Computed values

Q: What does r²SCAN+rVV10 give for Bi2CoTe5 (C2) (no spin)?
A: The density ρ is 7.51 g cm⁻³, the cohesive energy per atom is 3.02 eV atom⁻¹ and the total density of states (TDOS) at E_F is 0.225 per eV per atom.

Q: What does r²SCAN give for Gd3In5S12 (P3m1)?
A: The density ρ is 4.56 g cm⁻³, the energy above the convex hull of competing phases is 58 meV/atom and the cohesive energy per atom is 4.28 eV atom⁻¹.

Q: What does GGA-PBEsol give for Ni3CuGe3Si (Pm)?
A: The density ρ is 7.65 g cm⁻³, the energy above the convex hull of competing phases is 52 meV/atom and the total density of states (TDOS) at E_F is 0.32 per eV per atom.

Task: estimate the r²SCAN result for Al3C2N (Cm).
Answer: density ρ 2.97 g cm⁻³, energy above the convex hull of competing phases 90 meV/atom and cohesive energy per atom 5.71 eV atom⁻¹

Task: estimate the r²SCAN result for Ni2C (Pbcn).
Answer: density ρ 7.75 g cm⁻³, energy above the convex hull of competing phases 170 meV/atom, cohesive energy per atom 5.47 eV atom⁻¹ and total density of states (TDOS) at E_F 0.17 per eV per atom

Q: What does r²SCAN give for Tc4Os3Al (Pmm2)?
A: The density ρ is 14.55 g cm⁻³, the energy above the convex hull of competing phases is 128 meV/atom, the cohesive energy per atom is 6.72 eV atom⁻¹ and the total density of states (TDOS) at E_F is 0.77 per eV per atom.

Q: What does r²SCAN give for Nb7B2 (Cmmm)?
A: The density ρ is 8.22 g cm⁻³, the energy above the convex hull of competing phases is 33 meV/atom, the cohesive energy per atom is 6.74 eV atom⁻¹ and the total density of states (TDOS) at E_F is 0.79 per eV per atom.

Q: What does r²SCAN give for CoRhSi (Pnma)?
A: The density ρ is 8.74 g cm⁻³, the energy above the convex hull of competing phases is 30 meV/atom, the cohesive energy per atom is 5.50 eV atom⁻¹ and the total density of states (TDOS) at E_F is 0.69 per eV per atom.

Q: What does r²SCAN+rVV10 give for ScInSe3 (R3m)?
A: The density ρ is 4.98 g cm⁻³, the energy above the convex hull of competing phases is 23 meV/atom and the cohesive energy per atom is 4.30 eV atom⁻¹.

Task: estimate the r²SCAN+rVV10 result for BiTi2O6 (P-62m).
Answer: density ρ 6.01 g cm⁻³, energy above the convex hull of competing phases 277 meV/atom, cohesive energy per atom 5.66 eV atom⁻¹ and total density of states (TDOS) at E_F 0.32 per eV per atom

Q: What does r²SCAN give for NiPd6In (Fm-3m)?
A: The density ρ is 11.16 g cm⁻³, the energy above the convex hull of competing phases is 63 meV/atom, the cohesive energy per atom is 4.16 eV atom⁻¹ and the total density of states (TDOS) at E_F is 0.92 per eV per atom.

Experiment gives HfO2 (phase not stated) a density of 10.2 g/cm³ and a cohesive energy of 7.815 eV per atom (heats of formation).
Q: What does r²SCAN give for HfO2 (Pmn21) (no spin)?
A: The density ρ is 10.45 g cm⁻³ and the cohesive energy per atom is 7.78 eV atom⁻¹.

Q: What does r²SCAN+U give for CuMoF5 (P-1)?
A: The density ρ is 4.35 g cm⁻³ and the energy above the convex hull of competing phases is 32 meV/atom.

Task: estimate the r²SCAN result for Y2ZnGeO6 (P-1).
Answer: density ρ 5.07 g cm⁻³, energy above the convex hull of competing phases 49 meV/atom and cohesive energy per atom 5.88 eV atom⁻¹

Task: estimate the r²SCAN result for SrCuS2O6 (P21/c).
Answer: density ρ 3.67 g cm⁻³, energy above the convex hull of competing phases 81 meV/atom and cohesive energy per atom 4.63 eV atom⁻¹

Task: estimate the r²SCAN+rVV10 result for Sn2Ge2Sb5 (P-3m1).
Answer: density ρ 6.07 g cm⁻³, energy above the convex hull of competing phases 47 meV/atom, cohesive energy per atom 3.19 eV atom⁻¹ and total density of states (TDOS) at E_F 0.13 per eV per atom